Simulation summary

P substituting for Sc at the coincidence interface of Al3Sc(111) with N-terminated TiN(111), one solute atom per 0.87 nm², matched at 1:4 surface cells, rotated by 0°, TiN strained by -3.4% and -3.4% | r²SCAN (remark: not checked against measurements; an idealized interface, with no sites tried inside the TiN; the conductor would break within itself first) | free-surface segregation energy from a substitutional site in bulk Al3Sc (negative if bound) (solute on the Al3Sc fracture surface) -1.14 eV